compound & case & functional & remark & result \\
\hline
hydrogen interstitial defect in a-In-Ga-O, In/Ga = 1/5 & simulation cell of 180 atoms, sample ID 2 & HISS + transition-state theory with r2SCAN prefactors & a learned potential made the glass; the activation energy is too high, to judge by measurements & log10 of the diffusivity's Arrhenius prefactor in cm²/s (charge +1, 100 to 400 °C) -2.2 \\
an O vacancy in amorphous In2O3 & 180-atom sample no. 6 & r2SCAN + transition-state theory & a learned potential made the glass; not checked against measurements; corrected for the glass's own relaxation & log10 of the diffusivity's Arrhenius prefactor in cm²/s (charge +2, 100 to 400 °C) -1.0 \\
interstitial H in amorphous Ga2O3 & 180-atom sample no. 5 & HSE06 (relaxed in HSE06) + transition-state theory with r2SCAN prefactors & a learned potential made the glass; the activation energy is too high, to judge by measurements & log10 of the diffusivity's Arrhenius prefactor in cm²/s (charge +1, 100 to 400 °C) -1.5 \\
hydrogen interstitial defect in a-In-Zn-O, In/Zn = 1/2 & simulation cell of 156 atoms, sample ID 2 & HISS + transition-state theory with r2SCAN prefactors & a learned potential made the glass; the activation energy is too high, to judge by measurements; corrected for the glass's own relaxation & log10 of the diffusivity's Arrhenius prefactor in cm²/s (charge +1, 100 to 400 °C) -0.7 \\
missing oxygen atom in amorphous In-Zn oxide with an In-to-Zn atomic ratio of 1:5 & simulation cell of 150 atoms, sample ID 3 & HSE06 (relaxed in HSE06) + transition-state theory with r2SCAN prefactors & a learned potential made the glass; not checked against measurements; corrected for the glass's own relaxation; a lower path may be missing & log10 of the diffusivity's Arrhenius prefactor in cm²/s (charge +2, 100 to 400 °C) -1.3 \\
H_i defect in amorphous In-Ga-Zn oxide, cation ratio In:Ga:Zn = 1:3:6 & simulation cell of 154 atoms, sample ID 7 & DD-PBE0 + transition-state theory with r2SCAN prefactors & a learned potential made the glass; the activation energy is too high, to judge by measurements & log10 of the diffusivity's Arrhenius prefactor in cm²/s (charge +1, 100 to 400 °C) -1.2 \\
an O vacancy in amorphous InGaZnO4 (cooled at 270 K/ps) & 168-atom sample no. 6 & r2SCAN + transition-state theory & a learned potential made the glass; not checked against measurements & log10 of the diffusivity's Arrhenius prefactor in cm²/s (charge +2, 100 to 400 °C) -0.6 \\
an O vacancy in amorphous In-Ga-Zn oxide (In:Ga:Zn = 10:1:1) & 177-atom sample no. 3 & HSE06 + transition-state theory with r2SCAN prefactors & a learned potential made the glass; not checked against measurements; corrected for the glass's own relaxation & log10 of the diffusivity's Arrhenius prefactor in cm²/s (charge +2, 100 to 400 °C) -0.9 \\